DFT results

Calculations on Hf on Si's site next to P on Si's site in beta-Si3N4 in P63/m (charge +1, C1 but nearly Cs symmetry) with HSE06 at r2SCAN's lattice yield an average distance between the defect P atom and 4 neighboring N atoms of 1.643 Å.